Calculated properties

[PBE] V2SSe3, sheet: calculated band gap = 0.0 eV
[PBE] Al2GaP2As (P3m1), +1% uniaxial strain along [11-20]: lattice constant a = 3.948 Å, lattice constant c = 9.651 Å, density = 3.300 g/cm³, mean distance to the nearest neighbour = 2.402 Å, shortest distance from P to its first shell of neighbours = 2.389 Å, longest distance from P to its first shell of neighbours = 2.412 Å